Calculated properties

1. pristine Au(111), ordered monolayer of the thiol C11H25NS (R-SH → RS* + ½ H2, R = 11-aminoundecyl), Γ = 4.58 molecules nm⁻², 1/cell: r2SCAN+rVV10 on rev-vdW-DF2 geometries (remark: not checked against measurements; without the metal adatoms that real thiolates bind; without the herringbone reconstruction) grafting energy per molecule from the vapour onto the ungrafted surface (favourable when negative) -1.62 eV
2. bare monoclinic WO3(001) substrate, ordered monolayer of the thiol C11H24S (R-SH → RS* + H*, R = undecyl, H* on a surface anion), Γ = 1.84 molecules nm⁻², 1/cell: rev-vdW-DF2 (remark: not checked against measurements; protons moved, so the layer isn't quite the equation's product) grafting energy per molecule from the vapour onto the ungrafted surface (favourable when negative) -1.67 eV, area-normalised energy of reaction between the uncoated substrate and the vapour (negative when exothermic) -3.1 eV/nm²
3. bare Cu(111), ordered monolayer of the phosphonic acid C6H7O3P (R-PO(OH)2 → RPO3H* + ½ H2, R = phenyl), 5.21 molecules per nm², 2 per cell: optB88-vdW on rev-vdW-DF2 geometries (remark: not checked against measurements) grafting energy per molecule from the vapour onto the ungrafted surface (favourable when negative) -1.46 eV
4. pristine Ru(0001), ordered monolayer of the phosphonic acid C8H19O3P (R-PO(OH)2 → RPO3H* + ½ H2, R = octyl), Γ = 4.54 molecules nm⁻², 2/cell: rev-vdW-DF2 (remark: not checked against measurements) grafting energy per molecule from the vapour onto the ungrafted surface (favourable when negative) -2.68 eV, area-normalised energy of reaction between the uncoated substrate and the vapour (negative when exothermic) -12.2 eV/nm², work function of the bare surface 5.34 eV
5. α-Al2O3 (surface orientation (0001), no adsorbates), ordered monolayer of the alcohol C12H26O (R-OH → RO* + H*, R = dodecyl, H* on a surface anion), Γ = 2.56 molecules nm⁻², 1/cell: rev-vdW-DF2 (remark: not checked against measurements) grafting energy per molecule from the vapour onto the ungrafted surface (favourable when negative) -2.56 eV, area-normalised energy of reaction between the uncoated substrate and the vapour (negative when exothermic) -6.5 eV/nm²
6. pristine W(110), ordered monolayer of the carboxylic acid C3H6O2 (R-COOH → RCOO* + ½ H2, R = ethyl), Γ = 4.72 molecules nm⁻², 1/cell: BEEF-vdW on rev-vdW-DF2 geometries (remark: not checked against measurements) grafting energy per molecule from the vapour onto the ungrafted surface (favourable when negative) -1.99 eV, work function of the bare surface 5.07 eV
7. Si(100)-(2×1):H with one H per dimer Si, ordered monolayer of the alkyne C12H5F17 (Si-H* + R-C≡CH → Si-CH=CHR*, R = 1H,1H,2H,2H-perfluorodecyl), Γ = 3.38 molecules nm⁻², 2/cell: r2SCAN+rVV10 on rev-vdW-DF2 geometries (remark: not checked against measurements) grafting energy per molecule from the vapour onto the ungrafted surface (favourable when negative) -2.95 eV
8. bare anatase TiO2(101), ordered monolayer of the phosphonic acid C12H11O3P (R-PO(OH)2 → RPO3H* + H*, R = biphenyl-4-yl, H* on a surface anion), 2.58 molecules per nm², 1 per cell: r2SCAN+rVV10 on rev-vdW-DF2 geometries (remark: not checked against measurements) grafting energy per molecule from the vapour onto the ungrafted surface (favourable when negative) -2.99 eV